First-principles data

We ran PET-MAD-S 1.6 (machine-learned potential) on K2AuAs (#63) (biaxially strained by +2% in the (001) plane, cell otherwise fixed) and found that its strain energy per atom is 4.004 meV/atom and its mean in-plane stress σ∥ (positive = tensile) is 1.004 GPa. We ran PW91 on RuIr (#166) (in the unit cell of RuNi) and found that its N(E) within ~0.2 eV of EF is 0.736 states/eV per atom and its ⟨vF⟩ is 8.404 10⁵ m/s. When Ni2GeSi (#123) is calculated with MACE-MPA-0 (machine-learned potential), the mean atomic volume is 12.8 A^3/atom. When Hf3RuN4 (#166) is calculated with revTPSS (remark: doubtful: it includes the strain energy of another functional's geometry), the ΔHf is -1.31 eV atom⁻¹. When Sb2FeAlO6 (#12) is calculated with LAK (remark: doubtful), the magnetization M is 0.25 μB per atom. When NaYAsBr (P4/mmm) (-1% biaxial strain in the (001) plane) is calculated with CHGNet 0.3.0 (machine-learned potential), the strain energy per atom is 1.808 meV/atom and the mean in-plane stress σ∥ (positive = tensile) is -1.188 GPa. We ran WC on FeCo2CSn (#123) (+1.5% (001) biaxial strain) and found that its calculated VBM–CBM gap is 0.00 eV. We ran PET-OMat-S (machine-learned potential) on Mg8S5Se3 (#156) and found that its mean atomic volume is 24.5 A^3/atom. We ran DFT (PBEsol) on In2GaAl3N6 (#8) (-1.5% (001) biaxial strain) and found that its cell parameter a is 11.84 angstrom, its unit cell dimension b is 3.198 angstrom, its unit-cell parameter c is 7.801 angstrom, its density is 5.395 g/cm^3, its average nearest-neighbor distance is 1.929 angstrom and its minimum distance from N to its nearest neighbors is 1.880 angstrom. When CoAg (#221) is calculated with WC, the magnetization M is 0.81 μB per atom. When Mg3ZnO4 (Pm-3m) is calculated with DFT (PBE), the ΔHf is -2.37 eV atom⁻¹. When a sheet of SbAlSe2Te (in the unit cell of SbScSe2Te) is calculated with DFT (PBEsol), the softest optical mode frequency at q = 0 (negative if unstable) is 34.47 1/cm.